{"formula": "ZnMnSeTe", "sg": "Pm, no. 6", "xc": "MACE-MPA-0 (machine-learned potential)", "formation energy per atom [eV atom⁻¹]": -0.3}
{"formula": "ordered Mg0.75Zn0.25O", "sg": "P3m1, no. 156", "case": "(11-20)-plane biaxial strain: +3%", "xc": "PBEsol", "strain perpendicular to the (11-20) plane [%]": -2.728}
{"formula": "Co4Hf4Ge7", "sg": "I4/mmm, no. 139", "xc": "PBE", "volume per atom [Å³/atom]": 15}
{"formula": "Sr2RuBiO6", "sg": "Fm-3m, no. 225", "xc": "PET-OMat-S (machine-learned potential)", "remark": "not the ground state", "volume per atom [Å³/atom]": 15}
{"formula": "HfGeTi2O8", "sg": "Pmm2, no. 25", "case": "(001)-plane biaxial strain: -2%", "xc": "rVV10", "volume per atom [Å³/atom]": 11}
{"formula": "thortveitite-type In2Ge2O7", "case": "-0.8% axial strain in the [100] direction", "xc": "PET-OMat-S (machine-learned potential)", "E_strained − E_unstrained [meV/atom]": 0.332, "uniaxial tensile stress (negative in compression) [GPa]": -0.979}
{"formula": "Zr6CN5", "sg": "P2/m, no. 10", "case": "+3.6% axial strain in the [100] direction", "xc": "r²SCAN", "unit-cell edge length a [Å]": 5.857, "b [Å]": 3.236, "unit-cell edge length c [Å]": 7.895, "mass density [g/cm^3]": 6.984, "⟨d_NN⟩ [Å]": 2.297, "shortest bond length from N to its first coordination sphere [Å]": 2.283}
{"formula": "ZrSn3O8", "sg": "P2", "xc": "HSE06@PBE", "calculated smallest valence-to-conduction band gap at the same k-point [eV]": 4.157}
{"formula": "LuTaO4", "sg": "I-4m2", "xc": "LDA", "single-crystal elastic constant C13 [GPa]": 137.2, "single-crystal elastic constant C33 [GPa]": 214.9, "single-crystal elastic constant C44 [GPa]": 21.41, "VRH Poisson's ratio": 0.385, "speed of sound (longitudinal, polycrystalline) [km/s]": 5.469, "transverse acoustic velocity v_T in polycrystalline form [km/s]": 2.363}
{"formula": "ordered Ba0.5Sr0.5HfO3", "sg": "P4/mmm, no. 123", "xc": "PBEsol", "electron band mass [m_0]": 0.45}
{"formula": "TiMoCoAl", "sg": "Pmmm, no. 47", "case": "(010)-plane biaxial strain: -1.5%", "xc": "PBE", "density of states within about 0.2 eV of the Fermi energy [states/eV per atom]": 1.087, "average Fermi velocity [10⁵ m/s]": 2.955, "E_strained − E_unstrained [meV/atom]": 6.204, "half-trace of the in-plane stress tensor (compression negative) [GPa]": -4.568}
{"formula": "Pb6SSe4Te", "sg": "P-6m2", "xc": "LDA", "electron band mass [m_0]": 0.24}
{"formula": "Ti", "sg": "Fm-3m, no. 225", "xc": "PET-OMat-S (machine-learned potential)", "shear modulus (VRH average) [GPa]": 34.40, "E_Hill [GPa]": 91.08, "structural energy difference ΔE relative to the hcp phase [meV/atom]": 46.26, "VRH Poisson's ratio": 0.324, "speed of sound (longitudinal, polycrystalline) [km/s]": 5.349, "transverse acoustic velocity v_T in polycrystalline form [km/s]": 2.731, "experiment": "Ti (P63/mmc): Young's modulus = 103 GPa, transverse speed of sound = 3.12 km/s (commercially pure); Ti (hcp, P63/mmc): Poisson's ratio = 0.321, longitudinal speed of sound = 6260 m/s; Ti (α hcp, P63/mmc): shear modulus = 43 GPa"}
{"formula": "Mn2SeTe", "sg": "R-3m", "case": "+3.6% shear strain between [11-20] and [1-100]", "xc": "PBEsol", "maximum local spin moment [Bohr magnetons]": 3.989, "E_strained − E_unstrained [meV/atom]": 3.018, "shear component of the stress tensor [GPa]": 1.333}
{"formula": "GaS", "case": "2D sheet, uniaxial strain of -1.6% parallel to the shortest primitive vector", "xc": "HSE06@PBE", "IP [eV]": 6.8}
{"formula": "SnO", "case": "2D sheet, uniaxial strain of +1.2% parallel to the shortest primitive vector", "xc": "PBE", "remark": "without LO-TO splitting", "highest-frequency Γ mode without LO–TO splitting [cm⁻¹]": 508}